Simulation summary

intermetallic EuLaPt2Zn2 (space group P-3m1) / r²SCAN / lowest optical-branch frequency at the BZ center (negative for an imaginary mode) 59.01 cm⁻¹
Mg3MoP4 (space group Pmn21) / PBEsol (remark: without LO-TO splitting) / highest optical phonon frequency at Γ 423 cm⁻¹
barium calcium sulfide BaCa3S4 (space group P4/mmm) / TASK / calculated bandgap energy 3.46 eV
Sr2Ag2S2Se (space group C2/m) / PBEsol / mean atomic volume 24.3 Å^3/atom
intermetallic Pt2PdGa (space group P4/mmm) / PET-OMat-S (machine-learned potential) / lowest optical-branch frequency at the BZ center (negative for an imaginary mode) 60.82 cm⁻¹
Cd2Be2STe3 (space group P3m1) / PET-MAD-S 1.6 (machine-learned potential) (remark: without LO-TO splitting) / highest optical phonon frequency at Γ 509 cm⁻¹
Sn4SSe2Te (space group P2/m), on the lattice of Pb4SSe2Te / r²SCAN (remark: without LO-TO splitting) / highest optical phonon frequency at Γ 140 cm⁻¹
magnesium vanadium germanide MgVGe (space group P4/nmm) / optPBE-vdW / density of states within about 0.2 eV of the Fermi energy 0.570 states/eV per atom
indium sulfide (In2S3) (space group R-3) / HSE06 / calculated direct band gap 1.558 eV [lab value: In2S3 (β, I41/amd): smallest direct gap 2.03 eV (300 K, optical)]
Sn4Ge7Si (space group P3m1), biaxially strained by -3% in the (0001) plane, cell otherwise fixed / HSE06 / average in-plane stress (σ_xx + σ_yy)/2 (tensile > 0) -4.786 GPa
SrO2 (space group P42/mnm) / r²SCAN / heat of formation -2.02 eV/atom [lab value: SrO2 (I4/mmm): formation enthalpy -641.42 kJ/mol (298 K)]
intermetallic Y3In2Al (space group P4/mmm) / HSE06 / mean atomic volume 25.4 Å^3/atom